kyanite (Al$_2$SiO$_5$), $\mathrm{Sb_{Al}}$ (site 4 of 4), 1 in every 8 substituted | HSE06 | calculated widest gap in the density of states around E$_F$ 4.332 eV | calculated HOMO-LUMO gap 4.332 eV [experiment: undoped Al2SiO5 (kyanite, P-1): band gap 9.4 eV (300 K, normal-incidence specular reflectance)]
intermetallic Ta$_4$Cr$_7$Mo in No. 35, small pair separation | HSE06 (remark: doubtful: it includes the strain energy of another functional's geometry) | defect pairing energy (negative when pairing is favourable) -0.033 eV